DFT results

Compound	Space group	Method	Result
RhIrPt2	#129	r2SCAN meta-GGA	electrons per atom (filled shells, Rh 4d) 8.2; band centre from the Fermi level (filled shells, Rh 4d) -3.08 eV; electrons per atom (filled shells, Ir 5d) 7.8; band centre from the Fermi level (filled shells, Ir 5d) -3.85 eV; electrons per atom (filled shells, Pt 5d) 8.9; band centre from the Fermi level (filled shells, Pt 5d) -3.77 eV
Ca4AuSn8	#25	r2SCAN meta-GGA	states at the Fermi level 0.45 per eV per atom